Simulation summary

| Crystal | System | Method | Remark | Result |
|---|---|---|---|---|
| gas-phase reaction MoO2Br2 + cyclo[NHSiH2NHSiH2] → MoO2(NHSiH2NHSiH2Br)Br | second reactant: a molecular model of a silazane ring of two Si; surface modeled: silicon nitride | PW6B95-D3(BJ)//ωB97X-D3(BJ) | not checked against measurements; the new group bends back onto the metal, which a surface may not allow; a structure keeps a stray imaginary mode | reaction enthalpy at 298 K -95.2 kJ/mol |
| the gas-phase reaction HF + SiH(OSiH3)3 → H2 + SiF(OSiH3)3 | second reactant: a molecular model of a hydride; surface modeled: silica | PBE0-D3(BJ)//ωB97X-D3(BJ) | not checked against measurements | reaction enthalpy at 298 K -137.8 kJ/mol |
| gas-phase reaction CH3C(CH3)C(CH3)CH3 → CH3C(CH2)C(CH3)CH3 + H | - | ωB97M-V//PBE0-D3(BJ) | not checked against measurements | reaction enthalpy at 298 K 354.9 kJ/mol |
| gas-phase reaction TaBr5 + H2S → TaBr4(SH) + HBr | - | r2SCAN-D4//PBE0-D3(BJ) | not checked against measurements | reaction enthalpy at 298 K 23.1 kJ/mol |
| the gas-phase reaction BMe2(OEt) → BHMe2 + MeCHO | - | r2SCAN-D4//PBE0-D3(BJ) | not checked against measurements | reaction enthalpy at 298 K 208.5 kJ/mol |
| the gas-phase reaction SiH2(NEt2)2 + NH3 → SiH(NH2)(NEt2)2 + H2 | - | ωB97M-V//PBE0-D3(BJ) | - | reaction enthalpy at 298 K -58.3 kJ/mol; Gibbs energy of reaction at 298 K and 1 bar -47 kJ/mol; Gibbs energy of reaction at 500 K and 1 bar -40 kJ/mol; Gibbs energy of reaction at 700 K and 1 bar -34 kJ/mol |
| gas-phase reaction InMe2(NHiPr) → InHMe2 + HN=CMe2 | - | r2SCAN-D4//PBE0-D3(BJ) | not checked against measurements | reaction enthalpy at 298 K 97.6 kJ/mol |
| gas-phase protolysis WOCl4 + (CH3)2NNH2 → WO(CH3N(CH3)NH)Cl3 + HCl | - | CCSD(T)//ωB97X-D3(BJ) | the same calculation in ωB97M-V missed its lab check on transition metals' reaction enthalpies | reaction enthalpy at 298 K -58.0 kJ/mol |
| abstraction reaction ZrF4 + CH3 → ZrF3 + CH3F in the gas phase | - | PW6B95-D3(BJ)//ωB97X-D3(BJ) | the same calculation in ωB97M-V missed its lab check on transition metals' reaction enthalpies | reaction enthalpy at 298 K 178.4 kJ/mol |
| the gas-phase protolysis InCl3 + CH3OH → In(CH3O)Cl2 + HCl | - | ωB97M-V//ωB97X-D3(BJ) | - | reaction enthalpy at 298 K 80.9 kJ/mol; Gibbs energy of reaction at 100 °C and 1 bar 79.5 kJ/mol; Gibbs energy of reaction at 200 °C and 1 bar 79.5 kJ/mol; Gibbs energy of reaction at 300 °C and 1 bar 79.6 kJ/mol; Gibbs energy of reaction at 400 °C and 1 bar 79.6 kJ/mol |
| gas-phase reaction RuOF4 → RuF4 + O | - | CCSD(T)//PBE0-D3(BJ) | not checked against measurements | reaction enthalpy at 298 K 333.7 kJ/mol |
| the gas-phase reaction Al(CH3CH(CH3)O)(CH3)2 + HOSiH2OSiH2OH → Al(OSiH2OSiH2OH)(CH3)2 + CH3CH(CH3)OH | second reactant: a molecular model of a pair of neighbouring silanols; surface modeled: silica | CCSD(T)//ωB97X-D3(BJ) | not checked against measurements; the new group bends back onto the metal, which a surface may not allow | reaction enthalpy at 298 K -83.4 kJ/mol |
| the gas-phase reaction GaH2(NMe2) → GaH3 + MeN=CH2 | - | r2SCAN-D4//PBE0-D3(BJ) | not checked against measurements | reaction enthalpy at 298 K 153.7 kJ/mol |
| gas-phase reaction Ca(NEt2)2 → Ca(NHEt)(NEt2) + C2H4 | - | CCSD(T)//PBE0-D3(BJ) | not checked against measurements | reaction enthalpy at 298 K 84.5 kJ/mol |
| gas-phase reaction GaH2(OEt) → GaH2(OH) + C2H4 | - | CCSD(T)//PBE0-D3(BJ) | not checked against measurements | reaction enthalpy at 298 K 48.9 kJ/mol |
| the gas-phase reaction SiCl3OH → SiCl2O + HCl | - | RPBE//PBE0-D3(BJ) | not checked against measurements | reaction enthalpy at 298 K 230.8 kJ/mol |